First-principles data

Compound  Symmetry  Case  Theory  Remark  Result
cristobalite-like GeSe2  I-42d  F on Se's site, in the growth that favours it most, with chemical potentials relative to the elements of -3.32 eV for F and -0.42 eV for Se  r2SCAN+rVV10 with HSE06 band edges  not checked against measurements  E_f(q = -2, E_F = E_VBM) 4.68 eV
bare hexagonal La2O3(0001)  -  Cl atom (in Cl4Si2; bonded to Si, and to La of the surface; one of 2 alike) of reacted Si2Cl6 (split into Cl4Si2 (on La and O) and 2 × Cl (on La)), coverage 0.83 per nm²  PBEsol ΔSCF on r2SCAN+rVV10 geometries  not checked against measurements; other products may be lower; a little less sure, as it converged slowly  Cl 2p3/2 XPS chemical shift referenced to the Cl atom bonded to Si in the free Si2Cl6 molecule -2.24 eV